Calculated properties

crystal; symmetry; system; theory; remark; result
wurtzite Al0.67Sc0.33N alloyed with La at 2.08% of the cation sites; -; stress-free, one quasi-random Al31Sc16LaN48 cell; HSE06 hybrid DFT; this method missed its lab check; calculated band gap (counting any defect levels) 4.46 eV
t-ZrO2:Ni (P42/nmc) with 9.38% Ni on the cation sublattice and 4.69% charge-compensating V_O on the O sublattice; -; stress-free, one quasi-random Zr29Ni3O61 cell; GGA-PBEsol; not checked against measurements; calculated band gap (counting any defect levels) 0.84 eV
rhodium(III) fluoride; R-3c; -; RPBE//rev-vdW-DF2; on a k-mesh that can miss the band edges; calculated band gap 0.92 eV
Sr-doped monoclinic HfO2 (P21/c) with Sr on 3.12% of cation sites and charge-compensating vacancies on 1.56% of O sites; -; clamped to the polar phase's (111) plane at 0% biaxial strain, in its own lowest orientation, one quasi-random Hf31SrO63 cell; r²SCAN+rVV10; "not checked against measurements; the monoclinic phase is strongly distorted"; calculated band gap (counting any defect levels) 4.28 eV
Hf0.5Zr0.5O2 with the monoclinic P21/c structure and 6.25% cationic substitution by Ce; -; clamped to the polar phase's (001) plane at -3% biaxial strain, in its own lowest orientation, one quasi-random Hf15Zr15Ce2O64 cell; r²SCAN+rVV10; not checked against measurements; calculated band gap (counting any defect levels) 2.70 eV
monoclinic (P21/c) ZrO2 with Mg on 3.12% of the cation sites and compensating vacancies on 1.56% of the O sites; -; clamped to the polar phase's (111) plane at +2% biaxial strain, in its own lowest orientation, one quasi-random Zr31MgO63 cell; r²SCAN+rVV10; not checked against measurements; calculated band gap (counting any defect levels) 4.03 eV
centrosymmetric orthorhombic (Pbcn) Hf0.5Zr0.5O2 with Al dopants on 12.5% and Nb dopants on 12.5% of the metal sites; -; stress-free, one quasi-random Hf12Zr12Al4Nb4O64 cell; HSE06 on r²SCAN+rVV10 geometries; not checked against measurements; calculated band gap (counting any defect levels) 4.82 eV
polar orthorhombic (Pca21) Hf0.25Zr0.75O2 with Y on 12.5% of the cation sites and compensating vacancies on 3.12% of the O sites; -; stress-free, one quasi-random Zr21Hf7Y4O62 cell; HSE06 hybrid DFT; "not checked against measurements; a more distorted form of the stress-free polar phase is lower"; calculated band gap (counting any defect levels) 5.24 eV
rs-AlN with 12.5 cation% Mg and 12.5 cation% Sn; -; stress-free, one quasi-random Al36Mg6Sn6N48 cell; DFT-LDA; the same calculation in HSE06 missed its lab check; calculated band gap (counting any defect levels) 3.02 eV
polar orthorhombic (Pca21) HfO2 with Y on 6.25% of the cation sites and compensating vacancies on 1.56% of the O sites; -; (001) film at +3% biaxial strain, one quasi-random Hf30Y2O63 cell; r²SCAN+rVV10; not checked against measurements; calculated band gap (counting any defect levels) 3.86 eV
h-GaN (layers fixed flat) with 41.7% Sc on the cation sublattice in fully substituted c-axis columns; -; stress-free, Ga28Sc20N48 cell; HSE06 on r²SCAN+rVV10 geometries; this method missed its lab check; calculated band gap (counting any defect levels) 2.76 eV
3L WSe2/MoSe2/WSe2 (AbA BcB AbA, bottom → top); -; sites lettered from the bottom, anions in capitals, strained to a common lattice; HSE06 on r²SCAN+rVV10 geometries; not checked against measurements; calculated band gap 1.61 eV
Si-substituted HfO2 with the tetragonal P42/nmc structure and an Si cation fraction of 18.8%; -; stress-free, one quasi-random Hf26Si6O64 cell; DFT-LDA; "not checked against measurements; the tetragonal cell is distorted, and is tetragonal only on average"; calculated band gap (counting any defect levels) 4.02 eV
antipolar orthorhombic (Pbca) HfO2 with W on 6.25% of the cation sites and compensating vacancies on 3.12% of the cation sites; -; stress-free, one quasi-random Hf29W2O64 cell; HSE06 on r²SCAN+rVV10 geometries; not checked against measurements; calculated band gap (counting any defect levels) 4.00 eV
Sc- and Nb-codoped o-HfO2 (Pca2₁), Sc at 3.12% and Nb at 3.12% of the cation sublattice; -; stress-free, one quasi-random Hf30ScNbO64 cell; HSE06 hybrid DFT; not checked against measurements; calculated band gap (counting any defect levels) 4.75 eV
wurtzite AlN co-doped with Sr (4.17% of cation sites) and Zr (4.17% of cation sites); -; stress-free, one quasi-random Al44Sr2Zr2N48 cell; DFT-LDA; the same calculation in HSE06 missed its lab check; calculated band gap (counting any defect levels) 3.15 eV
Te-substituted HfO2 with the tetragonal P42/nmc structure and an Te cation fraction of 12.5%; -; stress-free, one quasi-random Hf28Te4O64 cell; HSE06 on r²SCAN+rVV10 geometries; "not checked against measurements; the tetragonal cell is distorted, and is tetragonal only on average"; calculated band gap (counting any defect levels) 4.90 eV
polar orthorhombic HfO2 (space group 29) with cation-site Er at 6.25% and compensating O vacancies on 1.56% of the O sublattice; -; (111) film at -2% biaxial strain, one quasi-random Hf30Er2O63 cell; HSE06 on r²SCAN+rVV10 geometries; "not checked against measurements; 4f levels left out"; calculated band gap (counting any defect levels) 4.87 eV
scandium-doped TiO2 anatase with interstitial lithium (2 Sc in place of Ti and 2 Li_int in 8 formula units); -; lowest arrangement found, stress-free, space group P-1; r²SCAN+rVV10; "not checked against measurements; functionals give different space groups"; calculated band gap 2.49 eV
wurtzite AlN co-doped with Be (16.7% of cation sites) and Hf (16.7% of cation sites); -; stress-free, one quasi-random Al32Be8Hf8N48 cell; r2SCAN meta-GGA; the same calculation in HSE06 missed its lab check; calculated band gap (counting any defect levels) 2.95 eV
t-HfO2:Nd (P42/nmc) with 6.25% Nd on the cation sublattice and 1.56% charge-compensating V_O on the O sublattice; -; stress-free, one quasi-random Hf30Nd2O63 cell; DFT-LDA; "not checked against measurements; the tetragonal cell is distorted, and is tetragonal only on average; 4f levels left out"; calculated band gap (counting any defect levels) 4.24 eV
wurtzite AlN alloyed with Cr at 25% of the cation sites; -; stress-free, one quasi-random Al36Cr12N48 cell, uniform polarization reversal through the layered hexagonal structure; HSE06 on r²SCAN+rVV10 geometries; "a structure has almost no gap, so the k-mesh may be too coarse; an electronic state is unsure"; calculated band gap (at the transition state) 1.61 eV
(110)-oriented 180° domain boundary in polar orthorhombic HfO2, space group Pca2_1; -; a twin that exchanges a and b, by the operation (b,-a,-c); r²SCAN+rVV10; not checked against measurements; "calculated band gap (of a single domain, on the supercell's k-mesh) 4.99 eV; calculated band gap (with the walls, on the supercell's k-mesh) 4.88 eV; valence band maximum relative to that of a single domain 0.03 eV; conduction band edge relative to a single domain's -0.08 eV"
NaCl-type Al0.67Sc0.33N with Si on 12.5% of cation sites, compensated by 4.17% cation-site vacancies; -; stress-free, one quasi-random Al24Sc16Si6N48 cell; r2SCAN meta-GGA; the same calculation in HSE06 missed its lab check; calculated band gap (counting any defect levels) 1.74 eV